Formula, Space group, System, Functional, Remark, Orientationally averaged effective hole mass (harmonic average) [mₑ]
Cu2NbVO6, R3, -3% uniaxial strain along [0001], DFT (PBEsol), doubtful, 2.536